Calculated properties

rutile MgF2 (P42/mnm), interstitial Fe
functional: r2SCAN meta-GGA
remark: the guest may have taken a host atom's site
Fe–F nearest-neighbour bond length for charge -1: 2.15 Å